Computed values

| formula | space group | theory | remark | result |
|---|---|---|---|---|
| monoclinic TiZnGd₂O₆ | No. 14 | Boltzmann equation in the hybrid HSE06 | without scattering by spins | ratio of maximum to minimum directional lattice thermal conductivity at 300 K from the Boltzmann transport equation with HSE06 1.17; LTC in the most thermally resistive direction at 300 K from the phonon Boltzmann equation at the HSE06 level 3.08 W/m·K; HSE06 lattice thermal conductivity κ_lat at 300 K, averaged over x, y and z 3.35 W/m·K |
| MnMgO₃ ilmenite | - | Boltzmann equation in the hybrid HSE06 | without scattering by spins | ratio of maximum to minimum directional lattice thermal conductivity at 300 K from the Boltzmann transport equation with HSE06 1.40; lowest principal lattice thermal conductivity κ_lat at T = 300 K with the HSE06 hybrid functional 16.74 W/m·K; average κ_L at 300 K (HSE06, BTE) 21.26 W/m·K |
| monoclinic MnSiO₃ | No. 15 | Boltzmann equation in the hybrid HSE06 | without scattering by spins | ratio of maximum to minimum directional lattice thermal conductivity at 300 K from the Boltzmann transport equation with HSE06 2.90; lowest principal lattice thermal conductivity κ_lat at T = 300 K with the HSE06 hybrid functional 1.69 W/m·K; average κ_L at 300 K (HSE06, BTE) 2.79 W/m·K |
| trigonal Zn₄MgTe₅ | No. 156 | Boltzmann equation in the hybrid HSE06 | - | ratio of maximum to minimum directional lattice thermal conductivity at 300 K from the Boltzmann transport equation with HSE06 1.57; lowest principal lattice thermal conductivity κ_lat at T = 300 K with the HSE06 hybrid functional 7.40 W/m·K; HSE06 mean relative line width of the phonon modes at 300 K from the Peierls-Boltzmann equation 1.00 %; average κ_L at 300 K (HSE06, BTE) 10.20 W/m·K |